{"compound": "Co dissolved interstitially in a-SiCN:H with 39% H", "system": "charge +1, mean over cells", "method": "r2SCAN+rVV10 on r2SCAN geometries", "remark": "not checked against measurements; the glass is a bond-switching model", "diffusion barrier for 10 Å of travel starting at the global-minimum site [eV]": 1.63}
{"compound": "one Ga interstitial in organosilicate glass (SiCOH) with one CH3 per Si", "system": "charge +1, mean over cells", "method": "DD-PBE0 on r2SCAN geometries", "remark": "not checked against measurements; the glass is a bond-switching model", "diffusion barrier for 10 Å of travel starting at the global-minimum site [eV]": 0.81}
{"compound": "an extra Mg atom in amorphous SiBCN with 8% H", "system": "charge 0, mean over cells", "method": "HSE06 on r2SCAN geometries", "remark": "not checked against measurements; the glass is a bond-switching model; the guest binds to a flaw of the glass in some cells", "diffusion barrier for 10 Å of travel starting at the global-minimum site [eV]": 3.16}
{"compound": "Cu atom inserted into amorphous Si₄O₅N₂", "system": "charge +1, mean over cells", "method": "DD-PBE0 on r2SCAN geometries", "remark": "not checked against measurements; a learned potential made the glass", "diffusion barrier for 10 Å of travel starting at the global-minimum site [eV]": 1.66}
{"compound": "one Na interstitial in organosilicate glass (SiCOH) with one CH3 per Si", "system": "charge 0, mean over cells", "method": "DD-PBE0 on r2SCAN geometries", "remark": "not checked against measurements; the glass is a bond-switching model", "diffusion barrier for 10 Å of travel starting at the global-minimum site [eV]": 0.68}
{"compound": "extra cadmium atom in CH₂-bridged organosilicate glass (SiCOH) with a CH₂ bridge fraction of 0.25", "system": "charge 0, mean over cells", "method": "DFT (r2SCAN)", "remark": "not checked against measurements; the glass is a bond-switching model; a saddle is unconfirmed", "diffusion barrier for 10 Å of travel starting at the global-minimum site [eV]": 1.03}
{"compound": "an extra Zn atom in amorphous Al3O3N", "system": "charge +2, mean over cells", "method": "HSE06 on r2SCAN geometries", "remark": "not checked against measurements; a learned potential made the glass; a lower path may be missing", "diffusion barrier for 10 Å of travel starting at the global-minimum site [eV]": 2.66}
{"compound": "an extra Cu atom in organosilicate glass (SiCOH) with CH2 as a quarter of its bridges", "system": "charge 0, mean over cells", "method": "DFT (r2SCAN)", "remark": "not checked against measurements; the glass is a bond-switching model; a saddle is unconfirmed", "diffusion barrier for 10 Å of travel starting at the global-minimum site [eV]": 0.96}
{"compound": "Mg dissolved interstitially in a-SiCN:H with 39% H", "system": "charge 0, mean over cells", "method": "DFT (r2SCAN)", "remark": "not checked against measurements; the glass is a bond-switching model; a lower path may be missing", "diffusion barrier for 10 Å of travel starting at the global-minimum site [eV]": 2.82}
{"compound": "interstitial Al in Si-rich a-SiN:H (13 at.% H)", "system": "charge +1, mean over cells", "method": "HSE06 on r2SCAN geometries", "remark": "not checked against measurements; the glass is a bond-switching model", "diffusion barrier for 10 Å of travel starting at the global-minimum site [eV]": 3.32}
{"compound": "K atom inserted into amorphous TiO₂", "system": "charge +1, mean over cells", "method": "PBEsol on r2SCAN geometries", "remark": "not checked against measurements; a learned potential made the glass; a lower path may be missing", "diffusion barrier for 10 Å of travel starting at the global-minimum site [eV]": 2.94}
{"compound": "an extra Mo atom in organosilicate glass (SiCOH) with CH2 as a quarter of its bridges", "system": "charge +1, mean over cells", "method": "DD-PBE0 on r2SCAN geometries", "remark": "not checked against measurements; the glass is a bond-switching model; an electronic state is unsure", "diffusion barrier for 10 Å of travel starting at the global-minimum site [eV]": 0.96}
{"compound": "one Cu interstitial in organosilicate glass (SiCOH) with one CH3 per Si", "system": "charge 0, mean over cells", "method": "r2SCAN+rVV10 on r2SCAN geometries", "remark": "not checked against measurements; the glass is a bond-switching model; charge or spin leaves the guest in some cells; a lower path may be missing", "diffusion barrier for 10 Å of travel starting at the global-minimum site [eV]": 1.50}
{"compound": "an extra Ru atom in amorphous HfAl2O5", "system": "charge 0, mean over cells", "method": "PBEsol on r2SCAN geometries", "remark": "not checked against measurements; a learned potential made the glass; an electronic state is unsure; a lower path may be missing; a saddle is unconfirmed", "diffusion barrier for 10 Å of travel starting at the global-minimum site [eV]": 3.12}
{"compound": "an extra Zn atom in amorphous Al2O3", "system": "charge +2, mean over cells", "method": "HSE06 on r2SCAN geometries", "remark": "not checked against measurements; a learned potential made the glass; a lower path may be missing", "diffusion barrier for 10 Å of travel starting at the global-minimum site [eV]": 2.63}
{"compound": "interstitial Pb atom in OSG (SiCOH) with two methyl groups per three Si atoms", "system": "charge +1, mean over cells", "method": "DFT (r2SCAN)", "remark": "not checked against measurements; the glass is a bond-switching model", "diffusion barrier for 10 Å of travel starting at the global-minimum site [eV]": 0.85}